Calculated properties

Formula, Space group, Method, Result
CeN4NpRb2, "P2/m, #10", r²SCAN, magnitude of the spin contribution to the neptunium magnetic moment in the presence of SOC 0.98 μB
Ga4IrLa2Pt3, "P-4m2, #115", r²SCAN, heat of formation -1.0 eV/atom